Calculated properties

Q: What does r²SCAN give for Pt₁₂CuIn₃ (P4/mmm, no. 123)?
A: The per-atom electron population of the occupied Pt(5d) states is 9.0, the DOS-weighted average of E − EF over occupied Pt 5d states is -3.21 eV, the per-atom electron population of the occupied Cu(3d) states is 9.7, the DOS-weighted average of E − EF over occupied Cu 3d states is -2.21 eV, the per-atom electron population of the occupied In(5s) states is 1.1 and the DOS-weighted average of E − EF over occupied In 5s states is -6.61 eV.

Task: estimate the r2SCAN+U result for CsFePO₄·6H₂O (P1, no. 1).
Answer: heat of formation -1.45 eV per atom

Q: What does r²SCAN give for Mg₂Au₉Zn₃ (C222, no. 21)?
A: The heat of formation is -0.27 eV per atom.

Q: What does r2SCAN+U give for Mn2Fe3Nb(PO4)6 (R3)?
A: The per-atom electron population of the occupied P(3p) states is 1.0, the centroid of the occupied P 3p PDOS (E_VBM = 0) is -5.62 eV, the per-atom electron population of the occupied O(2p) states is 5.1 and the centroid of the occupied O 2p PDOS (E_VBM = 0) is -3.44 eV.